Calculated properties

r²SCAN run on Ir2Y5Zn (I4/mcm) finished: width of the energy range where the principal components of Re ε differ in sign = 0.00 eV, average interband ε₂ between 800 and 2500 nm = 45
r²SCAN run on InMg2SnSr (I4mm) finished: bandgap calculated with spin–orbit coupling (SOC) = 0.00 eV
r²SCAN run on BaPd4Sn2Sr (P-6m2) finished: imaginary part of the interband dielectric function at 0.5 eV = 12, imaginary part of the interband dielectric function at 0.75 eV = 6.0, imaginary part of the interband dielectric function at 1 eV = 4.2, imaginary part of the interband dielectric function at 1.25 eV = 7.1, imaginary part of the interband dielectric function at 1.5 eV = 11, imaginary part of the interband dielectric function at 2 eV = 6.8
r²SCAN run on Ca2Ge2IrRh (Ibam) finished: 4d-projected electron count per Rh site in the occupied bands = 8.5, occupied Rh 4d band center relative to the Fermi level = -2.95 eV, 5d-projected electron count per Ir site in the occupied bands = 8.2, occupied Ir 5d band center relative to the Fermi level = -3.30 eV, 4s-projected electron count per Ge site in the occupied bands = 1.5, occupied Ge 4s band center relative to the Fermi level = -9.28 eV
r²SCAN run on Ag6AlIn (P4/mmm) finished: imaginary part of the interband dielectric function at 0.5 eV = 26, imaginary part of the interband dielectric function at 0.75 eV = 29, imaginary part of the interband dielectric function at 1 eV = 11, imaginary part of the interband dielectric function at 1.25 eV = 9.7, imaginary part of the interband dielectric function at 1.5 eV = 13, imaginary part of the interband dielectric function at 2 eV = 7.5
r²SCAN run on Ag2Mg5Sc4 (P2/m) (remark: elastically unstable) finished: stiffness coefficient c44 = 18.1 GPa, stiffness coefficient c55 = 31.3 GPa, stiffness coefficient c66 = -0.7 GPa, stiffness coefficient c15 = -6.5 GPa, stiffness coefficient c25 = 0.3 GPa, stiffness coefficient c35 = 4.4 GPa
r²SCAN run on Ga8Ni3Rh2 (Cmmm) finished: formation energy from the elements = -0.43 eV per atom
r²SCAN run on Sb9V6Zr2 (P4/nmm) finished: 4d-projected electron count per Zr site in the occupied bands = 3.2, occupied Zr 4d band center relative to the Fermi level = -2.40 eV, 3d-projected electron count per V site in the occupied bands = 4.0, occupied V 3d band center relative to the Fermi level = -1.72 eV, 5s-projected electron count per Sb site in the occupied bands = 1.6, occupied Sb 5s band center relative to the Fermi level = -9.70 eV
r2SCAN+rVV10 run on C18H15BrO3 (P-1) finished: Vzz at the Br nucleus = 81.2 ×10²¹ V/m², quadrupole asymmetry parameter for bromine = 0.03, unsigned quadrupole coupling constant (QCC) of Br = 606 MHz, highest ν_NQR(Br) = 303 MHz
r²SCAN run on BaAgAu4 (F-43m) finished: electronic density of states N(EF) with SO coupling = 0.49 per eV per atom
r²SCAN run on TiFeAs (P-62m) finished: mean atomic spin moment of iron including its induced spin density = 1.8 μ_B
r²SCAN run on K3Na3N2O8 (Pbcn) finished: r2SCAN band gap without spin-orbit coupling = 5.10 eV
r2SCAN+rVV10 run on C14H4N4F6 (P-1) finished: me* (DOS) = 7.4 mₑ, electron effective density of states (Nc) at room temperature = 5e+20 cm⁻³, energy separation between the two lowest conduction bands = 1.14 eV, effective mass of a hole (m*h) = 2.4 mₑ, valence band DOS mass = 7.5 mₑ, valence-band effective DOS at room temperature = 5.2e+20 cm⁻³
r²SCAN run on LaPt2Zn (Pmmn) finished: Pt–Zn nearest-neighbor distance = 2.59 angstrom, La–Pt nearest-neighbor distance = 3.11 angstrom
r²SCAN run on Hf3Nb3Sn2 (R32) finished: optical absorption per unit volume of a small spherical particle in water between 400 and 700 nm = 15 μm²/μm³, optical absorption per unit volume of a small spherical particle in water between 700 and 1350 nm = 5.6 μm²/μm³
r2SCAN+rVV10 run on Al2BaSe4 (I422) finished: ⟨q_Bader⟩(Ba) = 1.52 e, ⟨q_Bader⟩(Al) = 2.23 e, ⟨q_Bader⟩(Se) = -1.50 e